BEEF-vdW on rescaled rev-vdW-DF2 geometries run on W in place of one Ni atom 0.3 Å below the Ni/Si-terminated NiSi(111) surface, axes b < a < c, W relaxes off the site (remark: the same calculation in rev-vdW-DF2 missed its lab check on pure metals) finished: W-for-Ni substitutional energy E_subst (reference states: pure solid W, pure ferromagnetic solid Ni) = 1.76 eV, energy of the impurity at this site relative to the same kind of site 4.0 Å deep (negative means more stable here) = -0.04 eV
ωB97X-D3(BJ) run on gaseous Sc(MeCp)3, name: tris(methylcyclopentadienyl)scandium finished: smallest scandium–carbon internuclear separation (central atom to ligand) = 2.504 angstrom, center-to-ligand d_max(Sc–C) = 2.625 angstrom, MeCp-Sc-MeCp angle = 120 degrees
HSE06 ΔSCF on r2SCAN geometries run on In-Ga-Zn oxide (amorphous, 2:2:1 metal atomic ratio), no defects (remark: such values missed their lab check; a learned potential made the glass) finished: change in the mean binding-energy difference O 1s less In 3d (relative to crystalline In2O3, highest of 8 quenched samples) = 0.10 eV, 1σ spread of the change in the mean binding energy difference (O 1s − In 3d) across 8 quenched samples = 0.04 eV, change in the mean binding-energy difference O 1s less Zn 2p (relative to crystalline ZnO, mean over 8 quenched samples) = -0.27 eV, change in the mean binding-energy difference O 1s less Zn 2p (relative to crystalline ZnO, lowest of 8 quenched samples) = -0.42 eV, change in the mean binding-energy difference O 1s less Zn 2p (relative to crystalline ZnO, highest of 8 quenched samples) = -0.16 eV, 1σ spread of the change in the mean binding energy difference (O 1s − Zn 2p) across 8 quenched samples = 0.1 eV
optB88-vdW//rev-vdW-DF2 run on SiH2N(CH3)2 adsorbed on Si-terminated hexagonal MoSi2(10-11) (remark: the same calculation in rev-vdW-DF2 missed its lab check; the surface itself rearranges; some starts fell apart, so it may be short-lived) finished: ΔE_form (ref. CH4(g), NH3(g), SiH4(g), H2(g)) = 0.18 eV
LAK on r2SCAN geometries run on In-Ga-Zn oxide (amorphous, 4:1:1 metal atomic ratio), Ga atom (bonded to 6 O; 3.25 Å from the defect) at interstitial H (charge -1; as H on metal; nearest metals In at 1.7 Å, In at 2.1 Å, In at 3.1 Å, Ga at 3.2 Å and Ga at 3.4 Å) (remark: such values missed their lab check; a learned potential made the glass; usually not the lowest form at this charge; the sign means little, as η is near 1) finished: gallium-71 quadrupolar coupling C_Q = -11.5 MHz
r2SCAN+rVV10 run on H-covered Si(001)-2×1, neutral N atom on Si's site, 2.36 nm² cell (remark: includes a rearrangement of the surface; its k-points omit Γ, so the gap may be too wide) finished: highest occupied level of the slab (with N in the ninth atomic layer, relative to vacuum) = -4.82 eV, lowest unoccupied level of the slab (with N in the ninth atomic layer, relative to vacuum) = -3.98 eV
CCSD(T)//PBE0-D3(BJ) run on gas-phase reaction GaCl2(OiPr) → GaCl2(OH) + propene (remark: not checked against measurements) finished: heat of reaction at 298 K (ΔH, negative if exothermic) = 58.9 kJ mol⁻¹
r2SCAN+rVV10 run on W(110) (clean surface), reaction HfCp2Cl2 → Hf(C5H5)2Cl* + Cl* (HfCp2Cl2 = dichlorobis(cyclopentadienyl)hafnium) at a full inhibitor layer of acetylacetone (enol) (bound by Hacac → C5H7O2* + ½ H2; 2.7 per nm²), 1.48 nm² supercell (remark: not checked against measurements; other bonds change too; the inhibitors move aside, over an unknown barrier) finished: transition-state energy referenced to the reactants at infinite separation = -0.02 eV, transition-state energy relative to the adsorbed state = 0.52 eV